SnPbSi3Ge5 [P1]
functional: r²SCAN+rVV10
remark: doubtful: it includes the strain energy of another functional's geometry
energy of mixing ΔE_mix (reference states: Sn2Si3Ge5 and Pb2Si3Ge5, both in space group C2): 0.803 meV per atom